First-principles data

We ran r2SCAN meta-GGA on ScCuB4 (Pbam) and found that its mean imaginary part of the interband dielectric function from 800 to 2500 nm is 21. We ran r2SCAN+rVV10 on Bi3OTe3 (P63/m, no. 176) and found that its mean imaginary part of the interband dielectric function from 800 to 2500 nm is 4.2. When Y2ScGa6 (P6/mmm, no. 191) is calculated with r2SCAN meta-GGA, the mean imaginary part of the interband dielectric function from 800 to 2500 nm is 12. We ran r2SCAN+rVV10 on Y8GeAs3Te3 (R-3m, no. 166) and found that its mean imaginary part of the interband dielectric function from 800 to 2500 nm is 10. When TiRhIr2 (P4/mmm, no. 123) is calculated with r2SCAN meta-GGA, the mean imaginary part of the interband dielectric function from 800 to 2500 nm is 35. We ran r2SCAN meta-GGA on Ca8Au3As2 (Cmmm, no. 65) and found that its mean imaginary part of the interband dielectric function from 800 to 2500 nm is 21. We ran r2SCAN meta-GGA on Pd3ScO6 (Cmmm, no. 65) and found that its mean imaginary part of the interband dielectric function from 800 to 2500 nm is 4.3. We ran r2SCAN meta-GGA on HfRh6In5 (Cmmm, no. 65) and found that its mean imaginary part of the interband dielectric function from 800 to 2500 nm is 24. When La2PdGa12 (P4/nbm, no. 125) is calculated with r2SCAN meta-GGA, the mean imaginary part of the interband dielectric function from 800 to 2500 nm is 47. We ran r2SCAN meta-GGA on HfZrCuSi4 (Cmcm) and found that its mean imaginary part of the interband dielectric function from 800 to 2500 nm is 33. When MgHf2Mo (P4/mmm) is calculated with r2SCAN meta-GGA, the mean imaginary part of the interband dielectric function from 800 to 2500 nm is 28. We ran r2SCAN+rVV10 on NbIr2Te6 (C2/m, no. 12) and found that its mean imaginary part of the interband dielectric function from 800 to 2500 nm is 23. We ran r2SCAN+rVV10 on YIn2SnSe4 (P2/m, no. 10) and found that its mean imaginary part of the interband dielectric function from 800 to 2500 nm is 8.7. We ran r2SCAN meta-GGA on V2Ru3 (I4/mmm) and found that its mean imaginary part of the interband dielectric function from 800 to 2500 nm is 66. We ran r2SCAN meta-GGA on Pd2Ag3Au4 (C2/m, no. 12) and found that its mean imaginary part of the interband dielectric function from 800 to 2500 nm is 30. When Rh4ZnAl3 (Pmmm, no. 47) is calculated with r2SCAN meta-GGA, the mean imaginary part of the interband dielectric function from 800 to 2500 nm is 21. When Zr4AuZn (P4/mmm, no. 123) is calculated with r2SCAN meta-GGA, the mean imaginary part of the interband dielectric function from 800 to 2500 nm is 37. When LaMn2P2 (I4/mmm, no. 139) is calculated with r2SCAN meta-GGA, the mean imaginary part of the interband dielectric function from 800 to 2500 nm is 15. When GeIrTe4 (C2/m, no. 12) is calculated with r2SCAN+rVV10, the mean imaginary part of the interband dielectric function from 800 to 2500 nm is 28. We ran r2SCAN meta-GGA on Mo2IrPt (Pmm2, no. 25) and found that its mean imaginary part of the interband dielectric function from 800 to 2500 nm is 39. When SrW6S8 (R-3, no. 148) is calculated with r2SCAN meta-GGA, the mean imaginary part of the interband dielectric function from 800 to 2500 nm is 4.7. We ran r2SCAN meta-GGA on Ba2Zn3Ga4Sn (P-4m2, no. 115) and found that its mean imaginary part of the interband dielectric function from 800 to 2500 nm is 28. We ran r2SCAN meta-GGA on CaPd6Au6 (Immm, no. 71) and found that its mean imaginary part of the interband dielectric function from 800 to 2500 nm is 35. When Fe4Co2GeSi (P-4m2, no. 115) is calculated with r2SCAN meta-GGA, the mean imaginary part of the interband dielectric function from 800 to 2500 nm is 10.